DFT results

Within r2SCAN, Nb at the Σ13 (31-40)[0001] symmetric tilt grain boundary in hcp Ru (one solute atom per 0.83 nm²) (remark: not checked against measurements; the host has moments that may be an artifact) is found to have a free surface segregation energy E_seg (bulk Ru substitutional reference, most stable site on either fracture surface, exothermic negative) of -0.74 eV.